Computed values

Within B3LYP-D4/C-PCM with 12 explicit outer waters, [Ta(C6H10NO4)(OH)2(H2O)](aq) (pentagonal bipyramidal, singlet, ligand bound by 2 alcohol O, 1 amine N and 1 carboxyl O; ligand, in any protonation state: bicinate) is found to have a total number of HBs accepted from the outer solvating waters of 7.